Compound & System & Method & Remark & Result \\
\hline
second intermediate in the aqueous cleavage of the W-O bond of WO2(OH)-OWO2OH (a cluster model of WO3) by HF with H3O⁺ & 3 further explicit waters, etchant at 1 mol/L, its parts already together, a path on which the metal first binds the new group; at this point: with the bond whole and a new group other than water on the metal & B3LYP-D4/C-PCM & - & W(central)–O(leaving) bond length 2.025 Å; tungsten–fluorine distance in the new bond 1.905 Å; entering group–reaction centre–leaving group bond angle 154 deg \\
gaseous WOCl4(PH3) & - & PBE0-D3(BJ) & - & W-O bond length (central atom to ligand) 1.671 Å; W-Cl bond length (central atom to ligand) 2.298 Å; W-P bond length (central atom to ligand) 2.862 Å; IAO charge on the central W 1.49 e; Bader charge of the central W atom 2.67 e \\
second activated complex formed when an aqueous HF2⁻ ion cleaves the tungsten–oxygen bond of the WO3 model compound WO2(OH)-OWO2OH & 3 further explicit waters, etchant at 1 mol/L, a path on which the metal first binds the new group; at this point: W-F forms and H transfer & B3LYP-D4/C-PCM & - & W(central)–O(leaving) bond length 1.905 Å; absolute value of the imaginary frequency 68 cm⁻¹; W-F distance (forming bond) 3.306 Å; angle of the bond being formed to the leaving-group bond 92 deg \\
gaseous W(OMe)2⁺ & quartet, cation of: dimethoxotungsten & ωB97X-D3(BJ) & - & W–O interatomic distance (central atom to ligand) 1.801 Å; ∠O–W–O 179 deg \\
transition structure for the gas-phase conversion of WF6 and HOSiH2OSiH2OH into W(OSiH2OSiH2OH)F5 and HF & singlet path; path: proton relay through the neighboring OH; second reactant: a molecular model of a pair of neighbouring silanols; surface modeled: silica & ωB97X-D3(BJ) & - & W-O distance (forming bond) 2.02 Å; Mayer bond index for the forming W-O bond 0.71; H-F distance (forming bond) 1.42 Å; Mayer bond index for the forming H-F bond 0.20; H-O distance (forming bond) 1.06 Å; Mayer bond index for the forming H-O bond 0.73 \\
gaseous W(OMe)⁻ & quintet, anion of: methoxotungsten & ωB97X-D3(BJ) & - & distance between W and O 1.974 Å \\
gas-phase reaction WOCl4 + H2O2 → WO(OOH)Cl3 + HCl & - & ωB97X-D3(BJ) & - & newly formed W–O bond distance in product 1 1.92 Å; BO_Mayer(W–O) of the new bond in product 1 1.24; Hirshfeld charge of W in the first product 0.70 e; length of the newly formed H–Cl bond in the second product 1.28 Å; H–Cl Mayer bond order in the second product (new bond) 0.99 \\
gas-phase reaction WF6 + Si(OH)(NH2)3 → W(OSi(NH2)3)F5 + HF & second reactant: a molecular model of a silanol on nitride; surface modeled: silicon nitride & ωB97X-D3(BJ) & - & newly formed W–O bond distance in product 1 1.80 Å; BO_Mayer(W–O) of the new bond in product 1 1.36; Hirshfeld charge of W in the first product 0.95 e; length of the newly formed H–F bond in the second product 0.93 Å; H–F Mayer bond order in the second product (new bond) 0.97 \\
the second transition state in the aqueous cleavage of the W-O bond of WO2(OH)-OWO2OH (a cluster model of WO3) by H3PO4 & 3 further explicit waters, etchant at 1 mol/L, a path on which the metal first binds the new group; at this point: W-O forms & B3LYP-D4/C-PCM & - & W(central)–O(leaving) bond length 1.973 Å; absolute value of the imaginary frequency 57 cm⁻¹; W-O distance (forming bond) 2.850 Å; angle of the bond being formed to the leaving-group bond 82 deg \\
gaseous W(O)Me2 & name: dimethyloxotungsten & ωB97X-D3(BJ) & a ground state's spin is unsure & distance between W and O 1.688 Å; W–C interatomic distance (central atom to ligand) 2.135 Å; ∠C–W–C 119 deg; θ(C–W–O) 120 deg \\
first transition state in the aqueous cleavage of the W-O bond of WO2(OH)-OWO2OH (a cluster model of WO3) by acetic acid & 3 further explicit waters, etchant at 1 mol/L, a path on which the metal first binds the new group; at this point: W-O forms & B3LYP-D4/C-PCM & - & W(central)–O(leaving) bond length 1.993 Å; absolute value of the imaginary frequency 95 cm⁻¹; W-O distance (forming bond) 3.242 Å; angle of the bond being formed to the leaving-group bond 74 deg \\
second intermediate in the aqueous cleavage of the W-O bond of WO2(OH)-OWO2OH (a cluster model of WO3) by F⁻ & 3 further explicit waters, etchant at 1 mol/L, a path on which the metal first binds the new group; at this point: with the bond whole and a new group other than water on the metal & B3LYP-D4/C-PCM & - & W(central)–O(leaving) bond length 2.370 Å; tungsten–fluorine distance in the new bond 1.948 Å; entering group–reaction centre–leaving group bond angle 76 deg \\